r2SCAN + SOC gives Tl3NbO4 [Imm2] a r²SCAN bandgap including SOC of 2.71 eV.